Simulation summary

A neutral Ag vacancy (site 2 of 3) in Ag5Al3 [C2/m] (24-atom cell, Ag-rich) was studied in PET-OMat-S (machine-learned potential), where its formation energy E_f equals 0.66 eV.